compound, symmetry, method, remark, mixing energy relative to PtNi₂Te₃Se₃ and PtNi₂Te₃S₃ in the R3 structure [meV/atom]
triclinic PtNi₂Te₃Se₂S, P1, SOGGA11, doubtful: it includes the strain energy of another functional's geometry, 4.652